Simulation summary

Within B3LYP-D4/C-PCM, the first intermediate in the aqueous cleavage of the Hf-N bond of Hf(OH)3-NHHf(OH)3 (a cluster model of the oxidised surface of a nitride of Hf) by H3PO4 (3 further explicit waters, etchant at 1 mol/L, a path on which the metal first binds the new group; at this point: with the bond whole and a new group other than water on the metal) is found to have a Hf-N distance (bond to the leaving group) of 2.255 Å.
the reactant complex of the gas-phase ligand exchange Hf(N(CH3)2)4 + Al(CH3)3 → Hf(N(CH3)2)3(CH3) + Al(N(CH3)2)(CH3)2 (spin multiplicity 1) was studied in ωB97X-D3(BJ), where its Hf-N distance (bond that the reaction breaks) equals 2.31 Å, its Hf-N Mayer bond order (bond that the reaction breaks) equals 0.51, its Al-C distance (bond that the reaction breaks) equals 2.03 Å, its Al-C Mayer bond order (bond that the reaction breaks) equals 0.93, its Hf-C distance (bond that the reaction forms) equals 2.76 Å and its Hf-C Mayer bond order (bond that the reaction forms) equals 0.23.
Within B3LYP-D4/C-PCM, the intermediate in the aqueous cleavage of the Hf-N bond of HfF3-NH2 (a cluster model of the oxidised surface of a nitride of Hf) by F⁻ (3 further explicit waters, etchant at 1 mol/L, a path on which the metal first binds the new group; at this point: with the bond whole and a new group other than water on the metal) is found to have a Hf-N distance (bond to the leaving group) of 2.401 Å, a Hf-O distance (new bond) of 2.041 Å and an angle between the new bond and the bond to the leaving group of 180 degrees.